First-principles data

Task: estimate the HSE06//r2SCAN+rVV10 result for the removal of one surface atom as SiCl(g) on partially Cl-substituted Si(100)-(2×1) with one OH and one H per dimer and all OH on the same side of the row, 3.4 OH nm⁻² exchanged for Cl (cell area 1.18 nm²) (remark: not checked against measurements; an upper bound).
Answer: removal energy (at the easiest site found, with any ligands taken from the surface) 6.12 eV

Task: estimate the LAK on r2SCAN geometries result for an O atom (bonded to 3 Ga; 3.94 Å from the defect) at interstitial H (charge -1; as a hydroxyl; nearest metals Ga at 2.4 Å, Ga at 2.7 Å, Ga at 3.6 Å, Ga at 3.7 Å and Ga at 3.7 Å) in Ga2O3 with an amorphous structure (remark: such values missed their lab check; a learned potential made the glass; metals trap two of the electrons, and in HSE06 such forms are almost never as stable as charge +1).
Answer: quadrupole coupling C_Q of ¹⁷O 5.37 MHz